First-principles data

We ran r2SCAN on an O vacancy near the interface of orthorhombic HfO2(100) on amorphous Al2O3 (1.0 Å into the amorphous Al2O3 from interface 2, at a site bonded to 2 Al + 1 Hf, Fermi level at the VBM of orthorhombic HfO2, against O2 molecules) (remark: one site in one model; not checked against measurements) and found that its defect formation energy in charge state +1 is 3.65 eV and its defect formation energy in charge state 0 is 6.72 eV.